Relaxed structures from a DFT study of the reaction GeH3SiH3(g) + H* → SiH3* + GeH4(g) (exchange with a surface group; the molecule's Si atom gives one of its own H atoms to the leaving group, and takes the surface's) at a surface Si atom on H-covered Si(001)-2×1

They can include metastable forms, forms that only their symmetry keeps from distorting, and reference structures, such as a clean host or a free molecule. Many lattices were held, and may come from another functional. Learned potentials proposed many of the starting structures, and made any amorphous part.

A slab (1 Ge, 54 H and 113 Si atoms), relaxed in r2SCAN+rVV10 with the first 64 atoms held:
168
Lattice="15.3748 0 0 0 15.3748 0 0 0 27.5" pbc="T T F"
H 1.922 0.789 6
H 5.766 0.789 6
H 9.609 0.789 6
H 13.453 0.789 6
H 1.922 3.055 6
H 5.766 3.055 6
H 9.609 3.055 6
H 13.453 3.055 6
H 1.922 4.633 6
H 5.766 4.633 6
H 9.609 4.633 6
H 13.453 4.633 6
H 1.922 6.899 6
H 5.766 6.899 6
H 9.609 6.899 6
H 13.453 6.899 6
H 1.922 8.476 6
H 5.766 8.476 6
H 9.609 8.476 6
H 13.453 8.476 6
H 1.922 10.742 6
H 5.766 10.742 6
H 9.609 10.742 6
H 13.453 10.742 6
H 1.922 12.32 6
H 5.766 12.32 6
H 9.609 12.32 6
H 13.453 12.32 6
H 1.922 14.586 6
H 5.766 14.586 6
H 9.609 14.586 6
H 13.453 14.586 6
Si 1.922 1.922 6.968
Si 5.766 1.922 6.968
Si 9.609 1.922 6.968
Si 13.453 1.922 6.968
Si 1.922 5.766 6.968
Si 5.766 5.766 6.968
Si 9.609 5.766 6.968
Si 13.453 5.766 6.968
Si 1.922 9.609 6.968
Si 5.766 9.609 6.968
Si 9.609 9.609 6.968
Si 13.453 9.609 6.968
Si 1.922 13.453 6.968
Si 5.766 13.453 6.968
Si 9.609 13.453 6.968
Si 13.453 13.453 6.968
Si 0 1.922 8.327
Si 3.844 1.922 8.327
Si 7.687 1.922 8.327
Si 11.531 1.922 8.327
Si 0 5.766 8.327
Si 3.844 5.766 8.327
Si 7.687 5.766 8.327
Si 11.531 5.766 8.327
Si 0 9.609 8.327
Si 3.844 9.609 8.327
Si 7.687 9.609 8.327
Si 11.531 9.609 8.327
Si 0 13.453 8.327
Si 3.844 13.453 8.327
Si 7.687 13.453 8.327
Si 11.531 13.453 8.327
Si 3.877 0 9.682
Si 7.654 0 9.682
Si 11.565 -0.001 9.681
Si 15.342 0 9.682
Si 3.877 3.844 9.684
Si 7.655 3.844 9.684
Si 11.563 3.844 9.684
Si 15.342 3.844 9.683
Si 3.877 7.687 9.683
Si 7.655 7.687 9.683
Si 11.564 7.687 9.683
Si 15.342 7.687 9.683
Si 3.877 11.531 9.682
Si 7.654 11.531 9.681
Si 11.565 11.531 9.682
Si 15.343 11.531 9.682
Si 1.922 0 10.955
Si 1.922 3.843 10.955
Si 9.609 3.845 10.958
Si 1.922 7.687 10.955
Si 9.609 7.687 10.955
Si 1.922 11.531 10.955
Si 9.609 11.532 10.952
Si 9.609 15.373 10.951
Si 5.765 0 11.123
Si 13.454 -0.001 11.122
Si 5.767 3.844 11.125
Si 13.453 3.843 11.123
Si 5.766 7.687 11.124
Si 13.454 7.687 11.122
Si 5.766 11.531 11.123
Si 13.454 11.532 11.122
Si 1.922 1.922 12.27
Si 9.61 1.919 12.264
Si 1.922 5.765 12.269
Si 9.609 5.768 12.274
Si 1.923 9.609 12.269
Si 9.61 9.611 12.264
Si 1.922 13.453 12.269
Si 9.61 13.452 12.268
Si 5.767 1.921 12.524
Si 13.453 1.921 12.522
Si 5.768 5.765 12.527
Si 13.453 5.765 12.524
Si 5.766 9.609 12.523
Si 13.455 9.61 12.521
Si 5.767 13.453 12.524
Si 13.452 13.453 12.523
Si 0.109 1.921 13.762
Si 3.735 1.922 13.763
Si 7.8 1.918 13.758
Si 11.422 1.917 13.756
Si 0.11 5.765 13.762
Si 3.734 5.765 13.762
Si 7.799 5.769 13.772
Si 11.423 5.768 13.765
Si 0.11 9.609 13.761
Si 3.735 9.609 13.762
Si 7.799 9.611 13.758
Si 11.422 9.611 13.755
Si 0.11 13.453 13.761
Si 3.735 13.453 13.762
Si 7.799 13.453 13.763
Si 11.421 13.453 13.761
Si 0.718 0 14.979
Si 3.126 0 14.98
Si 8.407 -0.001 14.982
Si 10.815 -0.001 14.981
Si 0.717 3.843 14.981
Si 3.125 3.843 14.981
Si 8.408 3.837 14.976
Si 10.819 3.838 14.974
Si 0.718 7.687 14.98
Si 3.126 7.687 14.98
Si 8.409 7.697 14.987
Si 10.818 7.695 14.98
Si 0.718 11.531 14.979
Si 3.126 11.531 14.98
Si 8.408 11.53 14.979
Si 10.815 11.529 14.977
H 0.184 -0.001 16.373
H 3.66 -0.001 16.374
H 7.866 -0.001 16.373
H 11.358 0.001 16.371
H 0.182 3.843 16.375
H 3.659 3.844 16.375
H 7.852 3.817 16.361
H 11.381 3.829 16.356
H 0.184 7.687 16.374
H 3.66 7.687 16.374
H 7.869 7.714 16.377
H 11.366 7.71 16.368
H 0.185 11.531 16.373
H 3.659 11.532 16.374
H 7.875 11.526 16.373
H 11.35 11.526 16.371
H 9.682 5.788 17.268
H 9.558 2.159 17.919
Si 9.238 5.326 18.607
H 7.758 5.393 18.666
Ge 9.998 3.123 19.018
H 11.522 3.087 19.1
H 9.802 6.247 19.626
H 9.439 2.616 20.347

A slab (1 Ge, 54 H and 113 Si atoms), relaxed in r2SCAN+rVV10 with the first 64 atoms held:
168
Lattice="15.3748 0 0 0 15.3748 0 0 0 27.5" pbc="T T F"
H 1.922 0.789 6
H 5.766 0.789 6
H 9.609 0.789 6
H 13.453 0.789 6
H 1.922 3.055 6
H 5.766 3.055 6
H 9.609 3.055 6
H 13.453 3.055 6
H 1.922 4.633 6
H 5.766 4.633 6
H 9.609 4.633 6
H 13.453 4.633 6
H 1.922 6.899 6
H 5.766 6.899 6
H 9.609 6.899 6
H 13.453 6.899 6
H 1.922 8.476 6
H 5.766 8.476 6
H 9.609 8.476 6
H 13.453 8.476 6
H 1.922 10.742 6
H 5.766 10.742 6
H 9.609 10.742 6
H 13.453 10.742 6
H 1.922 12.32 6
H 5.766 12.32 6
H 9.609 12.32 6
H 13.453 12.32 6
H 1.922 14.586 6
H 5.766 14.586 6
H 9.609 14.586 6
H 13.453 14.586 6
Si 1.922 1.922 6.968
Si 5.766 1.922 6.968
Si 9.609 1.922 6.968
Si 13.453 1.922 6.968
Si 1.922 5.766 6.968
Si 5.766 5.766 6.968
Si 9.609 5.766 6.968
Si 13.453 5.766 6.968
Si 1.922 9.609 6.968
Si 5.766 9.609 6.968
Si 9.609 9.609 6.968
Si 13.453 9.609 6.968
Si 1.922 13.453 6.968
Si 5.766 13.453 6.968
Si 9.609 13.453 6.968
Si 13.453 13.453 6.968
Si 0 1.922 8.327
Si 3.844 1.922 8.327
Si 7.687 1.922 8.327
Si 11.531 1.922 8.327
Si 0 5.766 8.327
Si 3.844 5.766 8.327
Si 7.687 5.766 8.327
Si 11.531 5.766 8.327
Si 0 9.609 8.327
Si 3.844 9.609 8.327
Si 7.687 9.609 8.327
Si 11.531 9.609 8.327
Si 0 13.453 8.327
Si 3.844 13.453 8.327
Si 7.687 13.453 8.327
Si 11.531 13.453 8.327
Si 3.876 0 9.682
Si 7.654 0 9.682
Si 11.563 0 9.682
Si 15.342 0 9.683
Si 3.877 3.843 9.683
Si 7.655 3.844 9.684
Si 11.564 3.843 9.682
Si 15.341 3.844 9.683
Si 3.877 7.687 9.683
Si 7.654 7.687 9.683
Si 11.564 7.687 9.682
Si 15.341 7.687 9.684
Si 3.877 11.531 9.682
Si 7.654 11.531 9.682
Si 11.567 11.532 9.68
Si 15.343 11.531 9.683
Si 9.613 11.535 10.948
Si 1.922 -0.001 10.955
Si 9.608 0.001 10.954
Si 1.922 3.843 10.955
Si 9.611 3.846 10.955
Si 1.922 7.687 10.956
Si 9.61 7.687 10.954
Si 1.923 11.53 10.955
Si 5.765 0 11.123
Si 13.453 -0.001 11.122
Si 5.765 3.844 11.123
Si 13.452 3.845 11.123
Si 5.765 7.687 11.123
Si 13.452 7.688 11.124
Si 5.764 11.53 11.122
Si 13.454 11.53 11.123
Si 1.922 1.921 12.268
Si 9.608 1.923 12.267
Si 1.922 5.765 12.269
Si 9.609 5.767 12.27
Si 1.924 9.608 12.271
Si 9.617 9.614 12.258
Si 1.922 13.452 12.269
Si 9.609 13.453 12.267
Si 5.766 1.922 12.524
Si 13.452 1.922 12.522
Si 5.765 5.765 12.525
Si 13.448 5.767 12.526
Si 5.765 9.609 12.523
Si 13.45 9.609 12.526
Si 5.765 13.452 12.523
Si 13.452 13.452 12.523
Si 7.807 9.608 13.741
Si 0.109 1.921 13.76
Si 3.734 1.921 13.761
Si 7.797 1.923 13.761
Si 11.421 1.921 13.758
Si 0.107 5.765 13.76
Si 3.734 5.765 13.764
Si 7.798 5.77 13.761
Si 11.416 5.769 13.77
Si 0.109 9.609 13.761
Si 3.736 9.607 13.767
Si 11.417 9.608 13.763
Si 0.109 13.452 13.761
Si 3.734 13.452 13.762
Si 7.797 13.452 13.761
Si 11.42 13.452 13.761
Si 0.717 -0.001 14.979
Si 3.125 -0.001 14.979
Si 8.406 0 14.977
Si 10.814 0 14.977
Si 0.717 3.843 14.978
Si 3.124 3.843 14.98
Si 8.405 3.845 14.982
Si 10.814 3.839 14.98
Si 0.715 7.686 14.978
Si 3.121 7.685 14.983
Si 8.386 7.695 14.991
Si 10.799 7.691 14.99
Si 0.719 11.53 14.98
Si 3.127 11.53 14.982
Si 8.403 11.525 14.974
Si 10.81 11.531 14.979
H 0.183 0 16.372
H 3.658 0 16.373
H 11.35 0 16.37
H 0.182 3.842 16.372
H 3.657 3.842 16.374
H 7.862 3.834 16.372
H 11.366 3.825 16.366
H 0.18 7.685 16.371
H 3.643 7.681 16.381
H 11.344 7.706 16.38
H 0.183 11.53 16.373
H 3.661 11.532 16.376
H 7.864 11.518 16.367
H 11.343 11.532 16.373
H 7.872 15.372 16.371
H 6.14 8.737 16.911
Si 7.296 7.812 17.063
H 6.776 6.482 17.471
H 9.658 5.806 17.562
H 8.176 8.338 18.139
H 9.817 3.641 18.765
Ge 9.688 5.147 18.94
H 8.4 5.472 19.681
H 10.882 5.682 19.72

A slab (1 Ge, 54 H and 113 Si atoms), relaxed in r2SCAN+rVV10 with the first 64 atoms held:
168
Lattice="15.3748 0 0 0 15.3748 0 0 0 27.5" pbc="T T F"
H 1.922 0.789 6
H 5.766 0.789 6
H 9.609 0.789 6
H 13.453 0.789 6
H 1.922 3.055 6
H 5.766 3.055 6
H 9.609 3.055 6
H 13.453 3.055 6
H 1.922 4.633 6
H 5.766 4.633 6
H 9.609 4.633 6
H 13.453 4.633 6
H 1.922 6.899 6
H 5.766 6.899 6
H 9.609 6.899 6
H 13.453 6.899 6
H 1.922 8.476 6
H 5.766 8.476 6
H 9.609 8.476 6
H 13.453 8.476 6
H 1.922 10.742 6
H 5.766 10.742 6
H 9.609 10.742 6
H 13.453 10.742 6
H 1.922 12.32 6
H 5.766 12.32 6
H 9.609 12.32 6
H 13.453 12.32 6
H 1.922 14.586 6
H 5.766 14.586 6
H 9.609 14.586 6
H 13.453 14.586 6
Si 1.922 1.922 6.968
Si 5.766 1.922 6.968
Si 9.609 1.922 6.968
Si 13.453 1.922 6.968
Si 1.922 5.766 6.968
Si 5.766 5.766 6.968
Si 9.609 5.766 6.968
Si 13.453 5.766 6.968
Si 1.922 9.609 6.968
Si 5.766 9.609 6.968
Si 9.609 9.609 6.968
Si 13.453 9.609 6.968
Si 1.922 13.453 6.968
Si 5.766 13.453 6.968
Si 9.609 13.453 6.968
Si 13.453 13.453 6.968
Si 0 1.922 8.327
Si 3.844 1.922 8.327
Si 7.687 1.922 8.327
Si 11.531 1.922 8.327
Si 0 5.766 8.327
Si 3.844 5.766 8.327
Si 7.687 5.766 8.327
Si 11.531 5.766 8.327
Si 0 9.609 8.327
Si 3.844 9.609 8.327
Si 7.687 9.609 8.327
Si 11.531 9.609 8.327
Si 0 13.453 8.327
Si 3.844 13.453 8.327
Si 7.687 13.453 8.327
Si 11.531 13.453 8.327
Si 3.878 0 9.684
Si 7.653 0 9.684
Si 11.562 -0.001 9.681
Si 15.343 -0.001 9.681
Si 3.878 3.843 9.684
Si 7.654 3.844 9.684
Si 11.562 3.844 9.683
Si 15.344 3.844 9.682
Si 3.878 7.687 9.684
Si 7.653 7.687 9.684
Si 11.563 7.688 9.68
Si 15.343 7.688 9.68
Si 3.877 11.531 9.683
Si 7.654 11.531 9.683
Si 11.564 11.531 9.682
Si 15.343 11.531 9.682
Si 1.923 -0.001 10.954
Si 9.608 0 10.955
Si 1.923 3.844 10.956
Si 9.608 3.843 10.957
Si 1.923 7.688 10.953
Si 9.609 7.688 10.953
Si 1.922 11.531 10.955
Si 9.61 11.531 10.954
Si 5.766 0.003 11.129
Si 5.766 3.843 11.128
Si 13.453 3.843 11.119
Si 5.766 7.684 11.129
Si 13.453 7.691 11.116
Si 5.766 11.531 11.124
Si 13.453 11.531 11.121
Si 13.453 15.37 11.116
Si 1.923 1.92 12.269
Si 9.607 1.92 12.271
Si 1.923 5.767 12.269
Si 9.609 5.767 12.269
Si 1.922 9.609 12.268
Si 9.609 9.609 12.268
Si 1.922 13.453 12.268
Si 9.609 13.452 12.268
Si 5.765 1.924 12.535
Si 13.453 1.916 12.511
Si 5.766 5.762 12.534
Si 13.453 5.771 12.512
Si 5.766 9.608 12.526
Si 13.453 9.61 12.521
Si 5.766 13.453 12.526
Si 13.453 13.452 12.521
Si 0.103 1.915 13.751
Si 3.73 1.92 13.772
Si 7.8 1.92 13.774
Si 11.429 1.915 13.752
Si 0.102 5.772 13.752
Si 3.731 5.766 13.771
Si 7.801 5.767 13.771
Si 11.429 5.772 13.752
Si 0.109 9.609 13.76
Si 3.733 9.608 13.763
Si 7.799 9.608 13.763
Si 11.422 9.61 13.759
Si 0.109 13.452 13.76
Si 3.733 13.453 13.763
Si 7.799 13.453 13.763
Si 11.423 13.451 13.759
Si 0.713 -0.001 14.978
Si 10.819 -0.001 14.978
Si 0.687 3.843 14.962
Si 3.086 3.843 14.969
Si 8.445 3.844 14.969
Si 10.843 3.843 14.963
Si 0.714 7.687 14.978
Si 3.121 7.689 14.985
Si 8.411 7.69 14.985
Si 10.818 7.688 14.979
Si 0.717 11.53 14.979
Si 3.125 11.53 14.98
Si 8.407 11.531 14.98
Si 10.814 11.53 14.979
Si 3.12 15.371 14.985
Si 8.413 15.371 14.986
H 5.763 5.483 16.323
H 0.177 0.002 16.371
H 11.357 0.002 16.37
H 5.754 2.046 16.41
H 0.158 3.842 16.358
H 3.556 3.842 16.386
H 7.974 3.847 16.386
H 11.371 3.844 16.36
H 0.176 7.685 16.371
H 3.65 7.696 16.381
H 7.881 7.695 16.38
H 11.357 7.687 16.371
H 0.182 11.53 16.372
H 3.658 11.531 16.374
H 7.872 11.53 16.374
H 11.35 11.53 16.372
H 3.646 15.365 16.381
H 7.886 15.361 16.382
Si 5.756 5.015 17.735
Ge 5.784 2.641 17.821
H 4.535 5.54 18.396
H 6.951 5.57 18.418
H 7.048 2.128 18.511
H 4.571 2.1 18.576

A slab (1 Ge, 54 H and 113 Si atoms), relaxed in r2SCAN+rVV10 with the first 64 atoms held:
168
Lattice="15.3748 0 0 0 15.3748 0 0 0 27.5" pbc="T T F"
H 1.922 0.789 6
H 5.766 0.789 6
H 9.609 0.789 6
H 13.453 0.789 6
H 1.922 3.055 6
H 5.766 3.055 6
H 9.609 3.055 6
H 13.453 3.055 6
H 1.922 4.633 6
H 5.766 4.633 6
H 9.609 4.633 6
H 13.453 4.633 6
H 1.922 6.899 6
H 5.766 6.899 6
H 9.609 6.899 6
H 13.453 6.899 6
H 1.922 8.476 6
H 5.766 8.476 6
H 9.609 8.476 6
H 13.453 8.476 6
H 1.922 10.742 6
H 5.766 10.742 6
H 9.609 10.742 6
H 13.453 10.742 6
H 1.922 12.32 6
H 5.766 12.32 6
H 9.609 12.32 6
H 13.453 12.32 6
H 1.922 14.586 6
H 5.766 14.586 6
H 9.609 14.586 6
H 13.453 14.586 6
Si 1.922 1.922 6.968
Si 5.766 1.922 6.968
Si 9.609 1.922 6.968
Si 13.453 1.922 6.968
Si 1.922 5.766 6.968
Si 5.766 5.766 6.968
Si 9.609 5.766 6.968
Si 13.453 5.766 6.968
Si 1.922 9.609 6.968
Si 5.766 9.609 6.968
Si 9.609 9.609 6.968
Si 13.453 9.609 6.968
Si 1.922 13.453 6.968
Si 5.766 13.453 6.968
Si 9.609 13.453 6.968
Si 13.453 13.453 6.968
Si 0 1.922 8.327
Si 3.844 1.922 8.327
Si 7.687 1.922 8.327
Si 11.531 1.922 8.327
Si 0 5.766 8.327
Si 3.844 5.766 8.327
Si 7.687 5.766 8.327
Si 11.531 5.766 8.327
Si 0 9.609 8.327
Si 3.844 9.609 8.327
Si 7.687 9.609 8.327
Si 11.531 9.609 8.327
Si 0 13.453 8.327
Si 3.844 13.453 8.327
Si 7.687 13.453 8.327
Si 11.531 13.453 8.327
Si 3.876 -0.001 9.682
Si 7.654 0 9.682
Si 11.566 -0.001 9.68
Si 15.342 0 9.682
Si 3.877 3.845 9.683
Si 7.654 3.844 9.684
Si 11.563 3.845 9.684
Si 15.343 3.844 9.683
Si 3.877 7.687 9.684
Si 7.654 7.687 9.684
Si 11.563 7.686 9.684
Si 15.342 7.687 9.684
Si 3.877 11.531 9.682
Si 7.654 11.531 9.682
Si 11.566 11.532 9.68
Si 15.343 11.531 9.682
Si 9.611 11.533 10.95
Si 1.922 -0.001 10.954
Si 1.923 3.845 10.956
Si 9.608 3.847 10.958
Si 1.922 7.686 10.957
Si 9.608 7.684 10.957
Si 1.922 11.531 10.954
Si 9.611 15.373 10.95
Si 5.764 -0.001 11.121
Si 13.453 0 11.121
Si 5.765 3.846 11.125
Si 13.452 3.844 11.123
Si 5.765 7.685 11.126
Si 13.452 7.687 11.123
Si 5.765 11.531 11.122
Si 13.454 11.532 11.121
Si 1.922 1.922 12.267
Si 9.613 1.919 12.261
Si 1.924 5.765 12.274
Si 9.604 5.766 12.281
Si 1.922 9.609 12.268
Si 9.613 9.612 12.26
Si 1.922 13.452 12.268
Si 9.61 13.453 12.267
Si 5.763 1.921 12.52
Si 13.453 1.921 12.522
Si 5.765 5.766 12.533
Si 13.451 5.765 12.524
Si 5.764 9.609 12.522
Si 13.454 9.611 12.52
Si 5.765 13.453 12.523
Si 13.453 13.453 12.522
Si 7.799 1.915 13.746
Si 7.8 9.615 13.748
Si 0.109 1.921 13.759
Si 3.733 1.922 13.762
Si 11.422 1.92 13.759
Si 0.108 5.765 13.762
Si 3.734 5.765 13.774
Si 7.791 5.767 13.783
Si 11.421 5.765 13.768
Si 0.109 9.61 13.759
Si 3.733 9.609 13.763
Si 11.423 9.611 13.756
Si 0.11 13.453 13.761
Si 3.734 13.452 13.761
Si 7.797 13.452 13.76
Si 11.421 13.452 13.76
Si 0.718 0 14.979
Si 3.125 -0.001 14.979
Si 8.406 0 14.976
Si 10.813 -0.001 14.978
Si 0.715 3.842 14.979
Si 3.122 3.84 14.985
Si 8.409 3.828 14.97
Si 10.814 3.838 14.982
Si 0.712 7.688 14.978
Si 3.118 7.69 14.984
Si 8.414 7.704 14.973
Si 10.818 7.693 14.979
Si 0.718 11.531 14.979
Si 3.125 11.531 14.98
Si 8.406 11.53 14.976
Si 10.813 11.53 14.977
H 0.183 0 16.372
H 3.659 0 16.373
H 7.869 0.006 16.368
H 11.346 0.002 16.372
H 0.176 3.839 16.371
H 3.648 3.83 16.381
H 7.866 3.771 16.359
H 11.344 3.831 16.378
H 5.868 5.706 16.449
H 0.177 7.69 16.371
H 3.637 7.7 16.383
H 11.349 7.701 16.374
H 7.888 7.761 16.368
H 0.183 11.53 16.372
H 3.659 11.532 16.374
H 7.868 11.523 16.368
H 11.347 11.528 16.371
H 9.27 5.796 17.67
Ge 6.068 6.01 17.936
H 5.797 7.499 18.145
H 5.012 5.226 18.718
Si 8.245 5.448 18.686
H 8.334 3.997 18.978
H 8.535 6.206 19.929

A slab (1 Ge, 54 H and 113 Si atoms), relaxed in r2SCAN+rVV10 with the first 64 atoms held:
168
Lattice="15.3748 0 0 0 15.3748 0 0 0 27.5" pbc="T T F"
H 1.922 0.789 6
H 5.766 0.789 6
H 9.609 0.789 6
H 13.453 0.789 6
H 1.922 3.055 6
H 5.766 3.055 6
H 9.609 3.055 6
H 13.453 3.055 6
H 1.922 4.633 6
H 5.766 4.633 6
H 9.609 4.633 6
H 13.453 4.633 6
H 1.922 6.899 6
H 5.766 6.899 6
H 9.609 6.899 6
H 13.453 6.899 6
H 1.922 8.476 6
H 5.766 8.476 6
H 9.609 8.476 6
H 13.453 8.476 6
H 1.922 10.742 6
H 5.766 10.742 6
H 9.609 10.742 6
H 13.453 10.742 6
H 1.922 12.32 6
H 5.766 12.32 6
H 9.609 12.32 6
H 13.453 12.32 6
H 1.922 14.586 6
H 5.766 14.586 6
H 9.609 14.586 6
H 13.453 14.586 6
Si 1.922 1.922 6.968
Si 5.766 1.922 6.968
Si 9.609 1.922 6.968
Si 13.453 1.922 6.968
Si 1.922 5.766 6.968
Si 5.766 5.766 6.968
Si 9.609 5.766 6.968
Si 13.453 5.766 6.968
Si 1.922 9.609 6.968
Si 5.766 9.609 6.968
Si 9.609 9.609 6.968
Si 13.453 9.609 6.968
Si 1.922 13.453 6.968
Si 5.766 13.453 6.968
Si 9.609 13.453 6.968
Si 13.453 13.453 6.968
Si 0 1.922 8.327
Si 3.844 1.922 8.327
Si 7.687 1.922 8.327
Si 11.531 1.922 8.327
Si 0 5.766 8.327
Si 3.844 5.766 8.327
Si 7.687 5.766 8.327
Si 11.531 5.766 8.327
Si 0 9.609 8.327
Si 3.844 9.609 8.327
Si 7.687 9.609 8.327
Si 11.531 9.609 8.327
Si 0 13.453 8.327
Si 3.844 13.453 8.327
Si 7.687 13.453 8.327
Si 11.531 13.453 8.327
Si 3.877 0 9.683
Si 7.655 0 9.683
Si 11.564 0 9.683
Si 15.342 0 9.683
Si 3.877 3.844 9.682
Si 7.654 3.844 9.682
Si 11.565 3.844 9.682
Si 15.343 3.844 9.683
Si 3.877 7.687 9.683
Si 7.655 7.687 9.683
Si 11.564 7.687 9.683
Si 15.342 7.687 9.683
Si 3.877 11.531 9.683
Si 7.654 11.531 9.682
Si 11.564 11.531 9.682
Si 15.343 11.531 9.682
Si 1.922 0 10.955
Si 9.609 -0.001 10.955
Si 1.923 3.844 10.955
Si 9.609 3.842 10.953
Si 1.922 7.687 10.955
Si 9.609 7.687 10.955
Si 1.922 11.531 10.955
Si 9.609 11.532 10.952
Si 5.766 0 11.123
Si 13.453 0 11.122
Si 5.766 3.843 11.123
Si 13.454 3.843 11.122
Si 5.766 7.687 11.124
Si 13.453 7.687 11.123
Si 5.766 11.531 11.123
Si 13.454 11.531 11.122
Si 1.922 1.922 12.268
Si 9.609 1.921 12.268
Si 1.923 5.766 12.269
Si 9.61 5.763 12.266
Si 1.922 9.609 12.269
Si 9.608 9.612 12.266
Si 1.922 13.453 12.268
Si 9.609 13.452 12.268
Si 5.766 1.922 12.524
Si 13.453 1.922 12.523
Si 5.767 5.765 12.524
Si 13.454 5.765 12.522
Si 5.766 9.609 12.525
Si 13.454 9.61 12.522
Si 5.766 13.452 12.524
Si 13.453 13.453 12.523
Si 0.11 1.922 13.762
Si 3.734 1.922 13.762
Si 7.798 1.922 13.762
Si 11.421 1.922 13.761
Si 0.11 5.766 13.762
Si 3.735 5.766 13.763
Si 7.8 5.762 13.761
Si 11.422 5.761 13.759
Si 0.11 9.609 13.763
Si 3.734 9.609 13.763
Si 7.799 9.611 13.763
Si 11.421 9.613 13.756
Si 0.11 13.453 13.761
Si 3.734 13.453 13.761
Si 7.798 13.451 13.762
Si 11.421 13.451 13.76
Si 0.718 0 14.98
Si 3.126 -0.001 14.979
Si 8.406 -0.001 14.979
Si 10.813 -0.001 14.978
Si 0.718 3.844 14.98
Si 3.126 3.843 14.981
Si 8.408 3.842 14.983
Si 10.816 3.842 14.983
Si 0.718 7.687 14.982
Si 3.127 7.687 14.982
Si 8.409 7.686 14.975
Si 10.819 7.688 14.967
Si 0.718 11.531 14.979
Si 3.125 11.532 14.98
Si 8.407 11.532 14.985
Si 10.815 11.531 14.983
H 11.386 7.696 16.346
H 0.184 -0.001 16.373
H 3.66 -0.001 16.373
H 11.347 -0.001 16.372
H 0.182 3.845 16.373
H 3.66 3.843 16.374
H 7.867 3.837 16.374
H 11.358 3.837 16.373
H 0.183 7.686 16.375
H 3.663 7.688 16.375
H 7.856 7.681 16.361
H 0.184 11.532 16.373
H 3.658 11.535 16.374
H 7.866 11.537 16.376
H 11.357 11.535 16.373
H 7.872 15.373 16.373
H 9.611 5.808 17.596
H 9.704 9.534 17.567
Ge 10.084 6.595 18.818
H 11.611 6.559 18.838
Si 9.281 8.821 18.798
H 7.799 8.831 18.874
H 9.826 9.546 19.973
H 9.58 5.873 20.068
